At the rev-vdW-DF2 level, SiN_ads on ruthenium (0001) shows a net Bader charge on the adsorbate of -0.50 e, a work function change on adsorption (one adsorbate per 1.02 nm²) of -0.07 eV and a highest harmonic wavenumber of the adsorbate of 655 cm-1. At the rev-vdW-DF2 level, surface-bound Mo(HBr)(NH)Br on (001)-oriented, Mo/N-terminated beta-phase Mo2N (remark: the program warned about an electronic state) shows a net Bader charge on the adsorbate of -0.57 e, a work function change on adsorption (one adsorbate per 1.08 nm²) of -0.73 eV and a highest harmonic wavenumber of the adsorbate of 3404 cm-1. At the rev-vdW-DF2 level, Mo(cyclo[CCHCHCHCHCH]) adsorbed on Mo(321) precovered with 7.2 C per nm² (1.11 nm² cell) (remark: the surface itself rearranges; the layer rearranges into a higher form than its reference, and a lower one may exist) shows a net Bader charge on the adsorbate of -1.14 e, a work function change on adsorption of -0.42 eV and a highest harmonic wavenumber of the adsorbate of 3074 cm-1. According to rev-vdW-DF2, CH2C(O)CHCO_ads on copper (111) has a net Bader charge on the adsorbate of -0.44 e, a work function change on adsorption (one adsorbate per 0.9 nm²) of -0.54 eV and a highest harmonic wavenumber of the adsorbate of 3100 cm-1. According to r2SCAN+rVV10, ZrCp(NMe2)3 adsorbed on amorphous Al2O3 with 7.2 OH per nm² (coverage 0.45 per nm², intact) (remark: one small patch, and a learned potential made the glass; the surface is metastable, as it has a lower form; at best metastable, as a reacted form is lower in r2SCAN+rVV10; a bond of the surface opens) has a net Bader charge on the adsorbate of 0.06 e and a vacuum level shift on adsorption of -0.66 eV. According to rev-vdW-DF2, MoCl adsorbed on Si-terminated tetragonal MoSi2(112) has a net Bader charge on the adsorbate of -0.02 e, a work function change on adsorption (one adsorbate per 1.24 nm²) of 0.37 eV and a highest harmonic wavenumber of the adsorbate of 379 cm-1. According to rev-vdW-DF2, Rh(C2H4)2Cp adsorbed on Rh(111) precovered with 10.2 O per nm² (1.57 nm² cell) has a net Bader charge on the adsorbate of 0.88 e, a work function change on adsorption of -2.07 eV and a highest harmonic wavenumber of the adsorbate of 3159 cm-1. According to rev-vdW-DF2, Cp adsorbed on Al/Ni-terminated NiAl(110) precovered with 2.1 I per nm² (0.94 nm² cell) has a net Bader charge on the adsorbate of -0.91 e, a work function change on adsorption of -0.45 eV and a highest harmonic wavenumber of the adsorbate of 3102 cm-1. At the r2SCAN+rVV10 level, CF4 adsorbed on bare cubic TaN(100), distorted (coverage 0.65 per nm², intact) (remark: the program warned about an electronic state; the thin slab distorts; the surface is metastable, as it has a lower form; at best metastable, as a reacted form is lower in r2SCAN+rVV10) shows a net Bader charge on the adsorbate of -0.05 e and a work function change on adsorption of -0.20 eV. At the rev-vdW-DF2 level, HCOO_ads on iridium (211) shows a net Bader charge on the adsorbate of -0.50 e, a work function change on adsorption (one adsorbate per 1.09 nm²) of -0.41 eV and a highest harmonic wavenumber of the adsorbate of 2990 cm-1. According to r2SCAN+rVV10, AlMe2Cl adsorbed on α-cristobalite SiO2(101) with 4.9 Si-H per nm² (coverage 0.61 per nm², intact) has a net Bader charge on the adsorbate of 0.03 e and a vacuum level shift on adsorption of 0.42 eV. At the r2SCAN+rVV10 level, Zr(NEtMe)4 adsorbed on Si(100)-(2×1), with one F on each dimer atom (coverage 0.42 per nm², intact) (remark: partly dissociated, with a bond stretched by over 18%; at best metastable, as a reacted form is lower in r2SCAN+rVV10) shows a net Bader charge on the adsorbate of 0.16 e and a vacuum level shift on adsorption of -0.98 eV. According to r2SCAN+rVV10, HNMe2 adsorbed on hydroxylated monoclinic HfO2(-111), with 2.3 terminal OH and 2.3 bridging OH per nm² (coverage 0.76 per nm², intact) has a net Bader charge on the adsorbate of 0.06 e and a vacuum level shift on adsorption of -0.43 eV. At the r2SCAN+rVV10 level, Zr(NEtMe)4 adsorbed on TiN(111), with a full layer of NH in the places of the next N (coverage 0.68 per nm², intact) (remark: an idealized termination) shows a net Bader charge on the adsorbate of 0.00 e and a work function change on adsorption of 0.03 eV. At the rev-vdW-DF2 level, W(C2H4)_ads on tungsten (110) shows a net Bader charge on the adsorbate of -0.77 e, a work function change on adsorption (one adsorbate per 1.14 nm²) of -0.76 eV and a highest harmonic wavenumber of the adsorbate of 3002 cm-1.